bare (-111) surface of monoclinic HfO2, band of the Mo-O stretch of O bonded to Hf and Mo (the higher in wavenumber of 2 such; one mode per cell) at the reacting site after the step MoO2Cl2 → MoO2Cl* + Cl*, supercell cross-section 1.3 nm² | PBEsol (remark: not checked against measurements; the product may have lower forms) | infrared band strength per cell for out-of-plane polarisation 8.4 km/mol
AlN(10-10), with one NH2 on each top Al and one H on each top N, band of the antisymmetric C-H stretch of CH3 bonded to C (6 modes per cell) at the reacting site after the step N-H* + Hf(NEtMe)4 → N-Hf(NEtMe)3* + HNEtMe, 0.9 nm² cell | PBEsol (remark: not checked against measurements; the product may have lower forms) | infrared band strength per cell for out-of-plane polarisation 20 km/mol
hydroxylated α-Al2O3(0001), with 15.3 bridging OH per nm², band of the bend of OH bonded to two Al (the 3rd highest in wavenumber of 4 such; 4 modes per cell) at the reacting site after the step O-H* + O-MoF5* → (O)2MoF4* + HF (earlier: MoF6 binds at O-H and loses F as HF), 1.4 nm² cell | rev-vdW-DF2 (remark: not checked against measurements; the product may have lower forms) | infrared band strength per cell for out-of-plane polarisation 110 km/mol
otherwise hydrogen-terminated Ge(110) surface, band of the Ge-H stretch of GeH bonded to two Ge (one mode per cell) at the reacting site after the step GeH3* → GeH* + H2(g) (at two bonded surface atoms (Ge-GeH3 and Ge-H)), supercell cross-section 1.4 nm² | PBEsol (remark: not checked against measurements; the product may have lower forms) | infrared band strength per cell for out-of-plane polarisation 8.5 km/mol